{"compound": "K2NiF4-type strontium orthotitanate", "method": "an optimally tuned hybrid (PBE-based, with a spin-orbit correction)", "min. direct gap minus Eg (optimally tuned hybrid DFT) [eV]": 0.16}
{"compound": "CdLi₄Ge₂Te₂Se₅", "space_group": "Cc, no. 9", "method": "an optimally tuned hybrid (PBE-based, with a spin-orbit correction)", "min. direct gap minus Eg (optimally tuned hybrid DFT) [eV]": 0.16}